DFT results

* adsorbate-free Cu(111), surface Cu atom (bonded to H and 9 Cu; level with the adsorbate-free surface's top heavy atom; one of 2 alike) beside reacted H2 (split into 2 × H (on Cu)), surface coverage 1.14 nm⁻²: r2SCAN+rVV10 (remark: other products may be lower) bond length d(Cu-H) 1.60 Å, shortest Cu-Cu bond distance 2.46 Å, maximum bond distance r_max(Cu–Cu) 2.57 Å